Within r2SCAN meta-GGA, triclinic AgAl$_{6}$ [P$\bar{1}$] is found to have an Ag 4d electron count per atom (filled states) of 9.7, a normalized first moment of the occupied Ag 4d projected density of states about E$_{F}$ of -6.06 eV, an Al 3p electron count per atom (filled states) of 2.1 and a normalized first moment of the occupied Al 3p projected density of states about E$_{F}$ of -4.49 eV.